Crystal  Space group  Case  Theory  Formation enthalpy [eV]
WNaCs<sub>2</sub>F<sub>6</sub>  #225  Na<sub>i</sub> (q = 0) defect, 30 atoms per supercell, pure elements as reference  GGA-PBEsol  1.79